{"compound": "adsorbed CH3C on N/Ti-terminated TiN(100)", "method": "rev-vdW-DF2", "shortest bond from adsorbate C to surface N [Å]": 1.41, "shortest bond from adsorbate C to surface Ti [Å]": 2.17, "C-C bond length within the adsorbate [Å]": 1.51, "longest C-H bond length within the adsorbate [Å]": 1.11}